[r2SCAN+rVV10] β-Si3N4(0001) with 6.0 NH2 and 6.0 NH per nm², etch step (*N)2(*NH)Sn(NH2) + HCl(g) → (*N)2(*NH)SnCl + NH3(g) (HCl replacing NH2; Sn in place of the reacting Si atom), 1.50 nm² cell: dipole moment change Δμ_z per cell (z pointing out of the surface, after minus before the step, any volatile product removed) = -0.28 e Å
[r2SCAN+rVV10] slab of Si(111) whose top-layer atoms are each capped with one H, etch step (*Si)SiH2Cl + HF(g) + H2O(g) → *SiH + H2O(g) + SiH2ClF(g) (HF breaking the last Si-Si back bond, with H2O as the proton's relay), periodic slab with a lateral area of 1.15 nm²: dipole moment change Δμ_z per cell (z pointing out of the surface, after minus before the step, any volatile product removed) = 0.10 e Å
[r2SCAN+rVV10] a-SiO2 with 4.1 surface OH sites per nm², etch step (*O)3SiF + HF(g) + iPrOH(g) → (*O)2SiF2 + *OH + CH3(CH(CH3)(OH))(g) (HF breaking the Si-O back bond, with iPrOH as the proton's relay), Si site with initial bond lengths Si-F 1.58 Å and Si-O 1.60, 1.61, 1.63 Å, breaking the 1.61 Å bond, 1.45 nm² cell (remark: one patch of a glass that a learned potential made; one site of one small amorphous model; the reference surface relaxed to a lower form; the surface is metastable, as it has a lower form): dipole moment change Δμ_z per cell (z pointing out of the surface, after minus before the step, any volatile product removed) = 0.16 e Å
[r2SCAN+rVV10] bare Si0.5Ge0.5(100), with buckled dimers (p(2×2)), etch step Br2(g) → Br (on 1 Ge) + Br (on 1 Si) (Br2 breaking its Br-Br bond), 1.22 nm² cell (remark: one random arrangement of the alloy): change in outward dipole moment per cell from the initial surface to the adsorbed products = -0.23 e Å